First-principles data

Bi₄O₄I₃Br (Pm) by r2SCAN -> V/N 25.5 Å³ per atom
GeCSi₆ (R3) by RPBE -> V/N 16.4 Å³ per atom